Compound & Space group & System & Method & Remark & Result \\
\hline
a free-standing (111) film of 5 cation layers cut from polar orthorhombic (Pca21) HfO2 & - & polar axis c, with 3 HCl taken up on each face per 45 Å² cell & r²SCAN+rVV10 & not checked against measurements & Δd_1,2/d$_{bulk}$ (cation layers counted from the positive-polarization face) -2.5 %; Δd_2,3/d$_{bulk}$ (cation layers counted from the positive-polarization face) 1.3 %; Δd_3,4/d$_{bulk}$ (cation layers counted from the positive-polarization face) 0.9 %; Δd_4,5/d$_{bulk}$ (cation layers counted from the positive-polarization face) 2.5 % \\
tetragonal (P42/nmc) Hf0.5Zr0.5O2 with Te on 3.12% of the cation sites & - & stress-free, one quasi-random Zr16Hf15TeO64 cell & r²SCAN+rVV10 & not checked against measurements & isotropic aggregate bulk modulus, (K$_{V}$ + K$_{R}$)/2 182 GPa; shear modulus G (VRH) 66 GPa \\
gas-phase reaction Co(allyl)(CO)3 → Co(CO)3 + allyl & - & - & a collision-limit estimate on ωB97M(2)//PBE0-D3(BJ) & not checked against measurements; far from the other functionals & log10 of an upper bound on the high-pressure rate constant in s⁻¹ at 200 °C -22.2; log10 of an upper bound on the high-pressure rate constant in s⁻¹ at 300 °C -14.8; log10 of an upper bound on the high-pressure rate constant in s⁻¹ at 400 °C -9.6 \\
O-vacancy defect in an a-In-Ga-O film composition of In:Ga = 1:5 (atomic) & - & 180-atom sample no. 8 & DFT (r2SCAN) & a learned potential made the glass; not checked against measurements; the RPA puts such levels lower in energy & E$_{C}$ − ε(+2/0) with each charge state at its lowest-energy site -0.25 eV \\
Si$_{2}$Cl$_{6}$ adsorption on Ni-terminated δ-Ni$_{2}$Si(100), axes ordered b < a < c & - & - & detailed balance with unit sticking on rev-vdW-DF2 & this method missed its lab check on binding energies & common logarithm of the desorption rate coefficient k$_{des}$ in s⁻¹ at 200 °C 6.4; common logarithm of the desorption rate coefficient k$_{des}$ in s⁻¹ at 300 °C 8.3; common logarithm of the desorption rate coefficient k$_{des}$ in s⁻¹ at 400 °C 9.5 \\
substrate-free Hf$_{0.5}$Zr$_{0.5}$O$_{2}$ film with a thickness of 5 cation layers, cut parallel to the (111) plane of the polar Pca21 crystal & - & polar axis c, Hf and Zr in alternate planes, with 1 × (O replaced by 2 Cl) on each face per 45 Å² cell & r²SCAN+rVV10 & not checked against measurements; it may have no barrier to the lower form; only metastable & ⟨d$_{M}$–Cl⟩ for μ_2-Cl at the positive polar surface 2.69 angstrom; average q$_{Bader}$ of Cl bound to 2 cations (P+ face) -0.70 e; ⟨d$_{M}$–Cl⟩ for μ_3-Cl at the positive polar surface 2.75 angstrom; average q$_{Bader}$ of Cl bound to 3 cations (P+ face) -0.72 e; ⟨d$_{M}$–O⟩ for μ_3-O at the positive polar surface 2.13 angstrom; average q$_{Bader}$ of O bound to 3 cations (P+ face) -1.30 e \\
Ir(C$_{2}$H$_{4}$)_ad → Ir_ad + C$_{2}$H$_{4}$_ad on Zn/Ir(111) (9.7 preadsorbed Zn atoms/nm²) & - & 1.03 nm² cell & harmonic transition-state theory on r²SCAN+rVV10//rev-vdW-DF2 & the same calculation in rev-vdW-DF2 missed its lab check on clean surfaces' barriers; the surface itself rearranges; only an estimate, as no saddle converged & log10 of the forward rate coefficient in s⁻¹ at 200 °C -6.2; log10 of the forward rate coefficient in s⁻¹ at 300 °C -2.9; log10 of the forward rate coefficient in s⁻¹ at 400 °C -0.6; log10 of the reverse rate coefficient in s⁻¹ per surface site at 300 °C, for unit coverages of the reacting species 6.6 \\
amorphous multicomponent oxide with In, Ga and Zn cations in a mole ratio of 1:2:1 & - & In atom (bonded to 6 O; 3.18 Å from the defect) at an O vacancy holding one H (charge -1; as H on metal; the missing O was bonded to 1 In, 2 Ga and 1 Zn; nearest metals Ga at 1.8 Å, In at 2.0 Å, In at 2.2 Å, Zn at 2.5 Å and In at 3.2 Å) & DFT (r2SCAN) & not checked against measurements; a learned potential made the glass; the structure isn't a minimum in HSE06; metals trap two of the electrons, and in HSE06 such forms are almost never as stable as charge +1; without the cell's charged background, about 0.2 eV higher per unit of positive charge; with the core hole its sign may differ & ΔE$_{B}$(In 1s, initial state) with respect to the pristine-film In average 0.07 eV; In 1s binding energy shift in the initial-state approximation, relative to the same atom without the defect 0.13 eV \\
ruthenium (0001) bearing a complete H adlayer in the fcc positions & - & N atom (bonded to 2 C and Hf; N-C 1.45 Å, N-Hf 2.05 Å; one of 2 alike) of intact adsorbed Hf(NMe2)4, coverage 0.99 per nm² & RPBE ΔSCF on r²SCAN+rVV10 geometries & its lab check passed, but had no case like this; partly dissociated, with a bond stretched by over 18%; a bond of the surface opens; the hole is probably overscreened in this small cell; a charge-transfer final state, so the main line may lie higher & Fermi-referenced N 1s XPS binding energy calibrated to a single measured peak 397.66 eV \\
α-alumina & R$\bar{3}$c & Ni$_{\mathrm{Al}}$, charge +1, atom: O with 3 Al at 1.88 to 2.00 Å and 1 Ni at 1.90 Å, 1.9 Å from the defect & r²SCAN ΔSCF & such values missed their lab check & ΔBE(O 1s) vs. defect-free bulk 0.54 eV; initial-state component of the oxygen 1s XPS chemical shift, referenced to the defect-free host 1.52 eV; ΔE$_{B}$(O 1s) due to final-state effects (vs. the pristine host) -0.98 eV \\
gas-phase ion-pair formation e⁻ + AlCl3(NMe3) → AlCl2(NMe3)⁺ + Cl⁻ + e⁻ & - & - & PBE0-D3(BJ)//ωB97X-D3(BJ) & not checked against measurements & thermochemical threshold at 0 K 7.62 eV \\
amorphous Ga-Zn oxide (Ga:Zn = 2:1) & - & O vacancy (charge +1; the missing O was bonded to 3 Ga; nearest metals Ga at 1.5 Å, Ga at 2.0 Å, Ga at 2.9 Å, Zn at 3.4 Å and Ga at 3.5 Å) & LAK on r²SCAN geometries & not checked against measurements; a learned potential made the glass; this form is never the stable one in HSE06 & standard deviation of the complete electron paramagnetic resonance line shape from hyperfine coupling to indium, gallium and hydrogen nuclei 57.5 mT; root-mean-square width of the entire electron spin resonance spectrum arising from indium, gallium and hydrogen hyperfine interactions (neglecting the nucleus that broadens it most) 37.6 mT; spin participation ratio (as a fraction of a cell of about 170 atoms) 0.048 \\
a-Si$_{3}$N$_{4}$ with 4.3 NH$_{2}$/nm² and 4.3 NH/nm² & - & reaction Mo(CO)6 → Mo(CO)5* + CO at a full inhibitor layer of butylamine (bound by BuNH2 → C4H11N*; 1.7 per nm²), less one molecule per cell,, 1.16 nm² cell, gas at 10 Pa & transition-state theory on rev-vdW-DF2//r²SCAN+rVV10 & not checked against measurements; its edge-sharing tetrahedra may be unusually reactive; one patch of a glass that a learned potential made; the slab has a lower form; with estimated vibrations & log10(net TOF / s⁻¹) at 150 °C, without competing reactions -9.6; log10(net TOF / s⁻¹) at 250 °C, without competing reactions -7.8; log10(net TOF / s⁻¹) at 350 °C, without competing reactions -6.6 \\
one F atom replacing one O atom in amorphous In-Zn oxide (In:Zn atomic ratio 5:1) & - & at an O site originally bonded to Zn at 1.90 Å, In at 2.09 Å, In at 2.22 Å, Fermi level at the conduction band minimum, against ½F2 and ½O2 & hybrid DFT (HSE06) & a learned potential made the glass; not checked against measurements; one site in one model & energy of formation for charge state +1 -2.03 eV \\
gaseous BH2I & - & name: iodoborane & ωB97M-V//ωB97X-D3(BJ) & - & energy of the relaxed cation relative to the cation at the neutral geometry -0.02 eV; ΔE for anion relaxation from the neutral equilibrium structure -0.14 eV \\
W (110), bare & - & reaction [C6H13S]* + Mo(CO)6 → [C6H13S]Mo(CO)5* + CO at a full inhibitor layer of hexanethiol (bound by HexSH → C6H13S* + ½ H2; 6.1 per nm²), 1.48 nm² cell, gas at 10 Pa & transition-state theory on optB88-vdW//r²SCAN+rVV10 & not checked against measurements; a higher saddle may lie on the way; from a constrained structure, not a true saddle; the top may be a constrained point on the way into the layer; with estimated vibrations & Arrhenius E$_{a}$ of the reaction from the adsorbed state at 250 °C 3.20 eV; log10 of the rate constant from the adsorbed state in s⁻¹ at 250 °C -20.9; log10 of the reverse rate constant in s⁻¹ at 250 °C 7.9; log10 of the reactive sticking coefficient at 250 °C -35.1 \\
wurtzite GaN with Nd on 16.7% of the cation sites & - & stress-free, one quasi-random Ga40Nd8N48 cell, lowest unconstrained path found for polarization reversal in 48 formula units & DFT (PBEsol) & not checked against measurements & polarisation switching barrier 79.2 meV per formula unit \\
gaseous MnH(CO)3 & - & name: tricarbonylhydridomanganese & CCSD(T)//ωB97X-D3(BJ) & not checked against measurements; a large triples correction; a ground state's spin is unsure; spin-contaminated & adiabatic IE 6.83 eV \\
zinc-blende GaSb & F-43m & Hf on Ga's site & r²SCAN+rVV10 with HSE06 band edges & an unsure finite-size correction; spin-orbit coupling matters here, and is left out; less sure for a partly filled d or f shell; a charge may not be stable; this method missed its lab check & (+/0) thermodynamic transition level above the valence band edge 0.74 eV; (+/0) thermodynamic transition level below the conduction band edge 0.14 eV; (0/−) thermodynamic transition level above the valence band edge 0.82 eV; (0/−) thermodynamic transition level below the conduction band edge 0.06 eV \\
amorphous In-Ga-Zn oxide (In:Ga:Zn = 1:3:6) & - & Zn atom (bonded to 5 O; 3.74 Å from the defect) at an O vacancy (charge +2; the missing O was bonded to 2 Ga and 1 Zn; nearest metals Ga at 1.8 Å, Zn at 2.0 Å, Ga at 2.7 Å, Zn at 3.0 Å and Zn at 3.5 Å) & LAK on r²SCAN geometries & such values missed their lab check; a learned potential made the glass; includes a lasting rearrangement of the glass & ⁶⁷Zn NQCC (C_Q) 32.7 MHz \\
oxidative addition reaction Rh(acac)(g) + HI(g) → RhH(acac)I(g) & - & acac: acetylacetonate & ωB97X-D3(BJ) & - & bond distance d(I–H) (reactant 2, reacting bond) 1.61 angstrom; I–H Mayer bond order in the second reactant (reacting bond) 0.99; Hirshfeld partial charge on the I atom of the second reactant -0.06 e \\
the second intermediate in the aqueous cleavage of the Si-Si bond of SiH-Si across the dimer of a nine-atom cage cut from Si(100) and capped with H (a cluster model of silicon) by OH⁻ & - & 3 further explicit waters, etchant at 1 mol/L, associative path; at this point: with the bond broken and a new group on the center & ωB97M-V/SMD//B3LYP-D4 & - & q$_{IAO}$(central Si) 0.67 e; IAO atomic charge on the departing Si atom -0.39 e; Si-O Wiberg bond order (new bond) 0.72 \\
diamond-cubic germanium & - & Rh$_{\mathrm{Ge}}$, charge -1, no free-carrier scattering, 1e20 defects/cm³, 300 K, relaxation-time approximation & r²SCAN + T-matrix and Boltzmann transport & this method missed its lab check on dopants that give free carriers; rough, as its electronic state depends on the k-points & 50% accumulation frequency of the lattice thermal conductivity 2.3 THz; Λ$_{ph}$ at 50% cumulative κ$_{ph}$ 68 nm \\
dissociative electron capture by gaseous GeH(OH) to give Ge(OH) + H⁻ & - & - & r²SCAN-D4//ωB97X-D3(BJ) & not checked against measurements & thermochemical threshold at 0 K 2.12 eV \\